r²SCAN+rVV10 gives monoclinic AlSnO2 (P21/c, #14) a formation energy of -2.28 eV per atom.

r²SCAN+rVV10 gives monoclinic (AsF3)(BF3) (P21, #4) a formation energy of -2.64 eV per atom.

r²SCAN+rVV10 gives Mg2Sc2Te5 (C2/m) a formation energy of -1.23 eV per atom.

r²SCAN+rVV10 gives monoclinic CrNbRuSe6 (C2/m, #12) a formation energy of -0.72 eV per atom.

r2SCAN gives rhombohedral Fe3Co3Rh2 (R-3m, #166) a formation energy of -0.09 eV per atom.

r2SCAN gives monoclinic Ta3O4N (C2/m, #12) a formation energy of -2.30 eV per atom.

r2SCAN predicts that trigonal Zr9CoPd9Pb8Bi (P31m, #157) has a formation energy of -0.56 eV per atom.

r2SCAN predicts that monoclinic SrGa2GeN4 (P21, #4) has a formation energy of -0.64 eV per atom.

r2SCAN gives Mo3Al4B2 (P-1) a formation energy of -0.35 eV per atom.

r²SCAN+rVV10 gives tetragonal Th5CdAs4 (I4/m, #87) a formation energy of -1.23 eV per atom.

r2SCAN predicts that orthorhombic K2CdSn (Cmcm, #63) has a formation energy of -0.29 eV per atom.

r2SCAN predicts that rhombohedral CuBe2WN3 (R3m, #160) has a formation energy of -0.71 eV per atom.

r²SCAN+rVV10 gives RhSe2 (Pnnm) a formation energy of -0.46 eV per atom.

r²SCAN+U predicts that tetragonal NiMn2O6 (P42/mnm, #136) has a formation energy of -1.40 eV per atom.

PBEsol predicts that tetragonal Ti2CrAl5 (P4/mmm, #123) has a formation energy of -0.34 eV per atom.

r²SCAN+U+rVV10 gives triclinic Ni2Mo3Cl14 (P1, #1) a formation energy of -1.16 eV per atom.